* Ti3Mo2 in R-3m, (0001)-oriented surface, 13.7 Å thick: N12 N(E) within ~0.2 eV of EF 1.350 states/eV per atom
* CaMgZn2Al in I-4m2: hybrid DFT (HSE06) N(E) within ~0.2 eV of EF 0.425 states/eV per atom
* SrMg4 in I4/m, (110)-oriented surface, 10.2 Å thick: DFT (r2SCAN) N(E) within ~0.2 eV of EF 0.724 states/eV per atom
* Ca2Ir2Ga in Immm, (100) surface, 4.0 Å film: DFT (LDA) N(E) within ~0.2 eV of EF 0.966 states/eV per atom
* tantalum(II) oxide (TaO) in Pm-3m, (110)-oriented surface, 15.8 Å thick: DFT-PBEsol N(E) within ~0.2 eV of EF 0.449 states/eV per atom
* RhPtCu2 in R3m, (11-20)-oriented surface, 4.0 Å thick: DFT-PBEsol N(E) within ~0.2 eV of EF 1.413 states/eV per atom
* V3Co7 in C2/m, (100) surface, 6.2 Å film: r2SCAN+rVV10 (remark: doubtful) N(E) within ~0.2 eV of EF 0.628 states/eV per atom, spin polarisation near the Fermi level -75.14 %, max. atomic spin moment ms 1.937 μB
* TiPt in P4/mmm, (110)-oriented surface, 13.8 Å thick: r2SCAN+SOC N(E) within ~0.2 eV of EF 1.208 states/eV per atom
* WNi2 in Immm: DFT-PBEsol N(E) within ~0.2 eV of EF 0.600 states/eV per atom, mean magnitude of the group velocity on the Fermi surface 4.153 10⁵ m/s, arithmetic mean of the Voigt and Reuss shear moduli 115.5 GPa, Young's modulus E in the Hill approximation 304.6 GPa, VRH Poisson's ratio 0.318, longitudinal sound velocity vl (polycrystalline) 5.587 km s⁻¹
* CrPt in P4/mmm, (101)-oriented surface, 8.7 Å thick: DFT-PBEsol (remark: not the ground state; doubtful) N(E) within ~0.2 eV of EF 1.123 states/eV per atom
* SrRh2B2 in Fddd: r2SCAN+D3(BJ)-ATM N(E) within ~0.2 eV of EF 0.181 states/eV per atom
* La4RuIr in Cmmm, (100)-oriented surface, 18.8 Å thick: HISS+SOC N(E) within ~0.2 eV of EF 0.455 states/eV per atom